{"compound": "monoclinic GeSnTe2", "space_group": "Cm", "system": "(010)-oriented surface, 6.4-Å-thick slab", "method": "r²SCAN", "surface energy [J/m²]": 0.34}
{"compound": "monoclinic AgLa3O6", "space_group": "P2/m", "system": "(110)-oriented surface, 6.4-Å-thick slab", "method": "HSEsol", "remark": "doubtful: it includes the strain energy of another functional's geometry", "surface energy [J/m²]": 0.74}
{"compound": "orthorhombic NiTi", "space_group": "Pnma", "system": "(010)-oriented surface, 4.1-Å-thick slab", "method": "r²SCAN", "surface energy [J/m²]": 2.25}
{"compound": "orthorhombic Ni2Si2Y3", "space_group": "Immm", "system": "(010)-oriented surface, 4.1-Å-thick slab", "method": "PBEsol", "surface energy [J/m²]": 1.53}
{"compound": "rhombohedral lanthanum lutetium oxide", "space_group": "R-3", "system": "(0001)-oriented surface, 10.2-Å-thick slab", "method": "MACE-MPA-0 (machine-learned potential)", "surface energy [J/m²]": 1.02}
{"compound": "orthorhombic N3TaZr", "space_group": "Pnma", "system": "(100)-oriented surface, 11.4-Å-thick slab", "method": "HSE06", "surface energy [J/m²]": 1.15}
{"compound": "orthorhombic S2Sc2Te", "space_group": "Immm", "system": "(010)-oriented surface, 5.1-Å-thick slab", "method": "LDA", "remark": "doubtful: it includes the strain energy of another functional's geometry", "surface energy [J/m²]": 0.48}
{"compound": "tetragonal C2Hf4N3Zr", "space_group": "I4mm", "system": "(110)-oriented surface, 6.8-Å-thick slab", "method": "r²SCAN", "surface energy [J/m²]": 1.65}
{"compound": "TiRh5", "space_group": "Cmmm", "system": "(100) surface, 3.8 Å film", "method": "BLYP", "remark": "doubtful: it includes the strain energy of another functional's geometry", "surface energy [J/m²]": 1.80}
{"compound": "orthorhombic Cd2S2TeZn", "space_group": "Imm2", "system": "(100)-oriented surface, 4.1-Å-thick slab", "method": "r²SCAN", "surface energy [J/m²]": 0.29}
{"compound": "tetragonal AlInZr2", "space_group": "I4/mmm", "system": "(100)-oriented surface, 4.3-Å-thick slab", "method": "HSE06", "remark": "doubtful: it includes the strain energy of another functional's geometry", "surface energy [J/m²]": 1.51}
{"compound": "monoclinic magnesium sesquicarbide", "space_group": "C2/m", "system": "(010)-oriented surface, 7.0-Å-thick slab", "method": "r²SCAN", "surface energy [J/m²]": 0.77}
{"compound": "orthorhombic BeCdSe2", "space_group": "Pmc2_1", "system": "(010)-oriented surface, 13.9-Å-thick slab", "method": "r²SCAN", "surface energy [J/m²]": 0.44}
{"compound": "cubic tungsten mononitride", "space_group": "Pm-3m", "system": "(110)-oriented surface, 6.7-Å-thick slab", "method": "HSE06", "remark": "doubtful: it includes the strain energy of another functional's geometry", "surface energy [J/m²]": 3.72}
{"compound": "BeP2", "space_group": "P41212", "system": "(001) surface, 12.7 Å film", "method": "MS2", "remark": "doubtful: it includes the strain energy of another functional's geometry", "surface energy [J/m²]": 0.82}
{"compound": "tetragonal Cu2HgS4Si", "space_group": "I-42m", "system": "(100)-oriented surface, 8.1-Å-thick slab", "method": "r²SCAN", "surface energy [J/m²]": 0.71}
{"compound": "tetragonal AlIn2N4Sc", "space_group": "I-4", "system": "(100)-oriented surface, 9.6-Å-thick slab", "method": "r²SCAN", "surface energy [J/m²]": 2.98}
{"compound": "orthorhombic yttrium tantalate", "space_group": "Pmn2_1", "system": "(100)-oriented surface, 8.9-Å-thick slab", "method": "MACE-MPA-0 (machine-learned potential)", "surface energy [J/m²]": 0.94}
{"compound": "tetragonal BaO6Sc2Sr2", "space_group": "I4/mmm", "system": "(101)-oriented surface, 12.0-Å-thick slab", "method": "r²SCAN", "surface energy [J/m²]": 0.75}
{"compound": "rhombohedral barium stannate", "space_group": "R-3", "system": "(11-20)-oriented surface, 5.7-Å-thick slab", "method": "rigid-ion Morse (force field)", "surface energy [J/m²]": 1.12}
{"compound": "GaAlN2", "space_group": "Pca21", "system": "(100) surface, 5.4 Å film", "method": "PBEsol", "surface energy [J/m²]": 1.90}
{"compound": "cubic AgIrScZr", "space_group": "F-43m", "system": "(110)-oriented surface, 7.0-Å-thick slab", "method": "optB88-vdW", "remark": "doubtful: it includes the strain energy of another functional's geometry", "surface energy [J/m²]": 1.43}
{"compound": "orthorhombic BaMgO2", "space_group": "Pnma", "system": "(001)-oriented surface, 6.0-Å-thick slab", "method": "rigid-ion Morse (force field)", "surface energy [J/m²]": 1.05}
{"compound": "tetragonal Fe5TaTi4", "space_group": "P4/mmm", "system": "(110)-oriented surface, 4.2-Å-thick slab", "method": "SevenNet-0 (machine-learned potential)", "surface energy [J/m²]": 2.09}
{"compound": "monoclinic Ca2O6RhRu", "space_group": "C2/m", "system": "(110)-oriented surface, 8.9-Å-thick slab", "method": "PBEsol", "remark": "doubtful", "surface energy [J/m²]": 1.62}
{"compound": "MgTaN2", "space_group": "I41/amd", "system": "(101) surface, 11.5 Å film", "method": "MS-B86bl", "remark": "doubtful: it includes the strain energy of another functional's geometry", "surface energy [J/m²]": 2.17}
{"compound": "monoclinic Mo2Nb3W", "space_group": "Cm", "system": "(010)-oriented surface, 6.4-Å-thick slab", "method": "PBEsol", "surface energy [J/m²]": 3.43}
{"compound": "orthorhombic Ir5Rh4", "space_group": "Immm", "system": "(001)-oriented surface, 22.8-Å-thick slab", "method": "HISS", "remark": "doubtful: it includes the strain energy of another functional's geometry", "surface energy [J/m²]": 3.51}
{"compound": "SbP5", "space_group": "P21/m", "system": "(001) surface, 5.4 Å film", "method": "PBEsol+D3(BJ)", "remark": "doubtful: it includes the strain energy of another functional's geometry", "surface energy [J/m²]": 0.74}
{"compound": "tetragonal CaCl2I2Rb2", "space_group": "I4/mmm", "system": "(100)-oriented surface, 13.3-Å-thick slab", "method": "PET-MAD-S 1.6 (machine-learned potential)", "surface energy [J/m²]": 0.21}
{"compound": "hexagonal close-packed nickel", "system": "(10-11)-oriented surface, 5.6-Å-thick slab", "lab value": "Ni (Fm-3m): mean surface energy 1.9 J/m² (at high temperature, weighted wire creep)", "method": "CHGNet 0.3.0 (machine-learned potential)", "surface energy [J/m²]": 1.92}
{"compound": "TaNbMoP3", "space_group": "Cm", "system": "(010) surface, 6.5 Å film", "method": "r2SCAN+SOC", "remark": "doubtful: it includes the strain energy of another functional's geometry", "surface energy [J/m²]": 2.50}